- In2Te3 (indium(III) telluride) [P61, No. 169]: r²SCAN+rVV10 CBM effective mass 0.69 m₀; vs experiment: In2Te3 (α, F-43m): electron mass = 0.7 m_e (density-of-states)